Simulation summary

Task: estimate the PBE result for tetragonal Cr₃Pt₉Ga₄ (space group P4/mmm).
Answer: lattice constant a 5.685 Å and lattice constant c 7.430 Å